Computed values

According to DFT (r2SCAN), Sc4Rh7Ge6 (space group Im-3m) has a r2SCAN electron-phonon resistivity at 300 K in the lowest-resistivity direction of 42.65 μΩ-cm. According to DFT (r2SCAN), oP10-CrB4 has a r2SCAN electron-phonon resistivity at 300 K in the lowest-resistivity direction of 10.74 μΩ-cm. According to DFT (r2SCAN), orthorhombic ZrGa2 (space group Cmmm, no. 65) has a r2SCAN electron-phonon resistivity at 300 K in the lowest-resistivity direction of 17.16 μΩ-cm. At the DFT (r2SCAN) level, hexagonal Ti2Pd3Pt3 (space group P6_3/mmc, no. 194) shows a r2SCAN electron-phonon resistivity at 300 K in the lowest-resistivity direction of 17.02 μΩ-cm. According to DFT (r2SCAN), hcp Mg has a r2SCAN electron-phonon resistivity at 300 K in the lowest-resistivity direction of 3.72 μΩ-cm, a resistivity ratio of the least conductive to the most conductive direction at the r2SCAN level of 1.19, a phonon-limited resistivity at 77 K from the Ziman formula (r2SCAN) of 0.52 μΩ-cm, a r2SCAN phonon-limited TCR at 300 K of 0.376 % per K, a τ_Drude (300 K, r2SCAN) of 21.6 fs and a r2SCAN plasma frequency of 7.38 eV. According to DFT (r2SCAN), tetragonal TiMo7 (space group P4/mmm, no. 123) has a r2SCAN electron-phonon resistivity at 300 K in the lowest-resistivity direction of 6.46 μΩ-cm, a resistivity ratio of the least conductive to the most conductive direction at the r2SCAN level of 1.05, a phonon-limited resistivity at 77 K from the Ziman formula (r2SCAN) of 0.65 μΩ-cm, a r2SCAN phonon-limited TCR at 300 K of 0.388 % per K, a τ_Drude (300 K, r2SCAN) of 16.3 fs and a r2SCAN plasma frequency of 6.76 eV. According to DFT (r2SCAN), B2 ScAg (space group Pm-3m, no. 221) has a r2SCAN electron-phonon resistivity at 300 K in the lowest-resistivity direction of 20.42 μΩ-cm. According to DFT (r2SCAN), trigonal NaCu4S4 (space group P-3m1, no. 164) has a r2SCAN electron-phonon resistivity at 300 K in the lowest-resistivity direction of 18.96 μΩ-cm, a resistivity ratio of the least conductive to the most conductive direction at the r2SCAN level of 197.46, a phonon-limited resistivity at 77 K from the Ziman formula (r2SCAN) of 4.81 μΩ-cm, a r2SCAN phonon-limited TCR at 300 K of 0.368 % per K, a τ_Drude (300 K, r2SCAN) of 21.0 fs and a r2SCAN plasma frequency of 2.87 eV. According to DFT (r2SCAN), hexagonal Mg2InN (space group P6_3/mmc, no. 194) has a r2SCAN electron-phonon resistivity at 300 K in the lowest-resistivity direction of 29.78 μΩ-cm, a resistivity ratio of the least conductive to the most conductive direction at the r2SCAN level of 7.17, a phonon-limited resistivity at 77 K from the Ziman formula (r2SCAN) of 9.12 μΩ-cm, a r2SCAN phonon-limited TCR at 300 K of 0.348 % per K, a τ_Drude (300 K, r2SCAN) of 4.9 fs and a r2SCAN plasma frequency of 4.88 eV. At the DFT (r2SCAN) level, LuZnSn (space group P63/mmc) shows a r2SCAN electron-phonon resistivity at 300 K in the lowest-resistivity direction of 19.07 μΩ-cm, a resistivity ratio of the least conductive to the most conductive direction at the r2SCAN level of 2.36, a phonon-limited resistivity at 77 K from the Ziman formula (r2SCAN) of 4.45 μΩ-cm, a r2SCAN phonon-limited TCR at 300 K of 0.350 % per K, a τ_Drude (300 K, r2SCAN) of 30.4 fs and a r2SCAN plasma frequency of 2.61 eV. According to DFT (r2SCAN), tetragonal La3Ta2N6 (space group I4/mmm, no. 139) has a r2SCAN electron-phonon resistivity at 300 K in the lowest-resistivity direction of 34.20 μΩ-cm. At the DFT (r2SCAN) level, Hf6ON2 (space group P-31m) shows a r2SCAN electron-phonon resistivity at 300 K in the lowest-resistivity direction of 29.24 μΩ-cm, a resistivity ratio of the least conductive to the most conductive direction at the r2SCAN level of 2.01, a phonon-limited resistivity at 77 K from the Ziman formula (r2SCAN) of 5.90 μΩ-cm, a r2SCAN phonon-limited TCR at 300 K of 0.395 % per K, a τ_Drude (300 K, r2SCAN) of 9.9 fs and a r2SCAN plasma frequency of 3.35 eV. According to DFT (r2SCAN), YThN2 (space group P4/mmm) has a r2SCAN electron-phonon resistivity at 300 K in the lowest-resistivity direction of 12.91 μΩ-cm. At the DFT (r2SCAN) level, Li4CaGa (space group Imma) (remark: relaxed again into space group Imma) shows a r2SCAN electron-phonon resistivity at 300 K in the lowest-resistivity direction of 26.77 μΩ-cm. At the DFT (r2SCAN) level, cubic Dy3SnC (space group Pm-3m, no. 221) shows a r2SCAN electron-phonon resistivity at 300 K in the lowest-resistivity direction of 33.99 μΩ-cm. According to DFT (r2SCAN), tetragonal Ag3Cd (space group I4/mmm, no. 139) has a r2SCAN electron-phonon resistivity at 300 K in the lowest-resistivity direction of 2.91 μΩ-cm. At the DFT (r2SCAN) level, ullmannite-type NiSbSe shows a r2SCAN electron-phonon resistivity at 300 K in the lowest-resistivity direction of 31.30 μΩ-cm, a resistivity ratio of the least conductive to the most conductive direction at the r2SCAN level of 1.00, a phonon-limited resistivity at 77 K from the Ziman formula (r2SCAN) of 4.90 μΩ-cm, a r2SCAN phonon-limited TCR at 300 K of 0.361 % per K, a τ_Drude (300 K, r2SCAN) of 18.0 fs and a r2SCAN plasma frequency of 2.94 eV. According to DFT (r2SCAN), trigonal Hf2ZrC3 (space group P-3m1, no. 164) has a r2SCAN electron-phonon resistivity at 300 K in the lowest-resistivity direction of 14.41 μΩ-cm. At the DFT (r2SCAN) level, monoclinic Hf8C2N3 (space group C2/m, no. 12) shows a r2SCAN electron-phonon resistivity at 300 K in the lowest-resistivity direction of 40.75 μΩ-cm. At the DFT (r2SCAN) level, tetragonal RuCu2Zn5 (space group I4/mmm, no. 139) shows a r2SCAN electron-phonon resistivity at 300 K in the lowest-resistivity direction of 17.46 μΩ-cm, a resistivity ratio of the least conductive to the most conductive direction at the r2SCAN level of 2.38, a phonon-limited resistivity at 77 K from the Ziman formula (r2SCAN) of 4.38 μΩ-cm, a r2SCAN phonon-limited TCR at 300 K of 0.347 % per K, a τ_Drude (300 K, r2SCAN) of 8.5 fs and a r2SCAN plasma frequency of 5.15 eV. At the DFT (r2SCAN) level, cubic Dy4Ir7Ge6 (space group Im-3m, no. 229) shows a r2SCAN electron-phonon resistivity at 300 K in the lowest-resistivity direction of 42.86 μΩ-cm. According to DFT (r2SCAN), hexagonal Sm2NiAs2 (space group P6_3/mmc, no. 194) has a r2SCAN electron-phonon resistivity at 300 K in the lowest-resistivity direction of 48.42 μΩ-cm. At the DFT (r2SCAN) level, anti-CdI2-type Ti2O shows a r2SCAN electron-phonon resistivity at 300 K in the lowest-resistivity direction of 12.34 μΩ-cm, a resistivity ratio of the least conductive to the most conductive direction at the r2SCAN level of 2.23, a phonon-limited resistivity at 77 K from the Ziman formula (r2SCAN) of 1.15 μΩ-cm, a r2SCAN phonon-limited TCR at 300 K of 0.435 % per K, a τ_Drude (300 K, r2SCAN) of 17.4 fs and a r2SCAN plasma frequency of 3.80 eV. According to DFT (r2SCAN), tetragonal Rh4Zn3Sb (space group I4/mmm, no. 139) has a r2SCAN electron-phonon resistivity at 300 K in the lowest-resistivity direction of 4.66 μΩ-cm, a resistivity ratio of the least conductive to the most conductive direction at the r2SCAN level of 1.02, a phonon-limited resistivity at 77 K from the Ziman formula (r2SCAN) of 0.75 μΩ-cm, a r2SCAN phonon-limited TCR at 300 K of 0.359 % per K, a τ_Drude (300 K, r2SCAN) of 49.7 fs and a r2SCAN plasma frequency of 4.58 eV.